Calculated properties

transition-state theory on r²SCAN+rVV10 run on amorphous SiO2 surface with an OH density of 4.1 nm⁻², reaction O-H* + Hf(NMe2)4 → O-Hf(NMe2)3* + HNMe2 (Hf(NMe2)4 = tetrakis(dimethylamido)hafnium) at a full inhibitor layer of (dimethylamino)dimethyl(octyl)silane (bound by SiMe2(nOct)(NMe2) + H* → SiC10H23* + C2H7N; 2.8 per nm²), A = 1.45 nm², P = 10 Pa (remark: not checked against measurements; a higher saddle may lie on the way; an unconfirmed saddle; one patch of a glass that a learned potential made; the slab has a lower form; with estimated vibrations) finished: Arrhenius activation energy for reaction from the adsorbed state (250 °C) = 2.76 eV, log10 of the pre-exponential factor for the reaction from the adsorbed state in s⁻¹ at 250 °C = 9.9, decadic logarithm of the rate coefficient in s⁻¹ for reaction out of the adsorbed state at 250 °C = -16.6, log10 of the fraction of impinging molecules that react at 250 °C = -27.0
transition-state theory on rev-vdW-DF2//r²SCAN+rVV10 run on bare (0001) face of ruthenium, reaction Hf(NMe2)4 → Hf(NMe2)3* + NMe2* (Hf(NMe2)4 = tetrakis(dimethylamido)hafnium) at a full inhibitor layer of CF3C2H4SH (bound by CF3C2H4SH → C3H4SF3* + ½ H2; 5.7 per nm²), less one molecule per cell,, A = 1.57 nm², P = 10 Pa (remark: not checked against measurements; a surface atom is drawn up, over an unknown barrier; from a constrained structure, not a true saddle; the final products' energy is unknown; the reference layer relaxed to a lower form; with estimated vibrations) finished: log10 of the net rate per site in s⁻¹ at 150 °C, ignoring competing reactions = -81.4, log10 of the net rate per site in s⁻¹ at 250 °C, ignoring competing reactions = -67.1, log10 of the net rate per site in s⁻¹ at 350 °C, ignoring competing reactions = -57.4
transition-state theory on optB88-vdW//r²SCAN+rVV10 run on Cu2O(100) surface bearing 5.6 bridging OH groups per nm², representing the native oxide of copper, reaction O-H* + HfCl4 → O-HfCl3* + HCl at a full inhibitor layer of acetylacetone (enol) (bound by Hacac + OH* → C5H7O2* + H2O; 2.8 per nm²), less one molecule per cell,, A = 1.43 nm², P = 10 Pa (remark: not checked against measurements; the inhibitors move aside, over an unknown barrier; with estimated vibrations) finished: log10 of the net rate per site in s⁻¹ at 150 °C, ignoring competing reactions = -0.1, log10 of the net rate per site in s⁻¹ at 250 °C, ignoring competing reactions = 2.4, log10 of the net rate per site in s⁻¹ at 350 °C, ignoring competing reactions = 3.8
transition-state theory on r²SCAN+rVV10 run on bare (110) face of molybdenum, Mo(CO)6 adsorbed on a full inhibitor layer of diethyl sulfide (bound by Et2S → C2H5S* + C2H5*; 2.6 per nm²), slab cell with a surface area of 1.54 nm² (remark: not checked against measurements; with estimated vibrations) finished: Arrhenius parameter E_a of molecular desorption at 250 °C = 0.50 eV, log10 of the pre-exponential factor for molecular desorption in s⁻¹ at 250 °C = 16.4, base-10 logarithm of the rate constant for desorption of the intact molecule in s⁻¹ at 150 °C = 10.4, base-10 logarithm of the rate constant for desorption of the intact molecule in s⁻¹ at 250 °C = 11.6, base-10 logarithm of the rate constant for desorption of the intact molecule in s⁻¹ at 350 °C = 12.3
ωB97M-V//r²SCAN+rVV10 run on monoclinic HfO2(-111) hydroxylated to 2.3 OH/nm² at terminal sites and 2.3 OH/nm² at bridging sites, reaction O-[C3H9Si]* + Ru(EtCp)2 → O-Ru(EtCp)* + [C3H9Si]EtCp (Ru(EtCp)2 = bis(ethylcyclopentadienyl)ruthenium) at a full inhibitor layer of (dimethylamino)trimethylsilane (bound by SiMe3(NMe2) + H* → SiC3H9* + C2H7N; 3.1 per nm²), slab cell with a surface area of 1.31 nm² (remark: not checked against measurements; crowded by its periodic images; from a constrained structure, not a true saddle) finished: activation energy from the adsorbed state = 6.16 eV
optB88-vdW//r²SCAN+rVV10 run on Si0.5Ge0.5(100) with OH on each dimer's Si and H on its Ge, on alternate sides of the row, reaction O-[C3H9Si]* + Ru(EtCp)2 → O-Ru(EtCp)* + [C3H9Si]EtCp (Ru(EtCp)2 = bis(ethylcyclopentadienyl)ruthenium) at a full inhibitor layer of (dimethylamino)trimethylsilane (bound by SiMe3(NMe2) + H* → SiC3H9* + C2H7N; 3.3 per nm²), slab cell with a surface area of 1.22 nm² (remark: not checked against measurements; from a constrained structure, not a true saddle; one random arrangement of the alloy) finished: ΔE‡ relative to the separated reactants = 5.72 eV, activation energy from the adsorbed state = 6.47 eV
transition-state theory on rev-vdW-DF2//r²SCAN+rVV10 run on bare TiN(100), reaction MoO2(acac)2 → C10H13MoO6* + H* (by C-H scission, on the surface's metal atoms; MoO2(acac)2 = bis(acetylacetonato)dioxomolybdenum) at a full inhibitor layer of aniline (bound by aniline → C6H6N* + ½ H2; 4.5 per nm²), less one molecule per cell,, 1.78 nm² cell, gas at 10 Pa (remark: not checked against measurements; assumes that the H is carried off; from a constrained structure, not a true saddle; its electronic state is in doubt; other bonds change too; with estimated vibrations) finished: log10 of the net rate per site in s⁻¹ at 150 °C, ignoring competing reactions = -8.8, log10 of the net rate per site in s⁻¹ at 250 °C, ignoring competing reactions = -8.2, log10 of the net rate per site in s⁻¹ at 350 °C, ignoring competing reactions = -7.8
transition-state theory on rev-vdW-DF2//r²SCAN+rVV10 run on bare (111) face of copper, reaction C8H17S* + H2 → OctSH + H* at a full inhibitor layer of 1-octanethiol (bound by OctSH → C8H17S* + ½ H2; 6.1 per nm²), A = 1.48 nm², P = 10 Pa (remark: r2SCAN+rVV10 missed its lab check on layers' densities and losses; a higher saddle may lie on the way) finished: log10 of the net rate per site in s⁻¹ at 150 °C, ignoring competing reactions = -14.8, log10 of the net rate per site in s⁻¹ at 250 °C, ignoring competing reactions = -10.1, log10 of the net rate per site in s⁻¹ at 350 °C, ignoring competing reactions = -7.0, log10 of the net rate per site in s⁻¹ at 450 °C, ignoring competing reactions = -5.2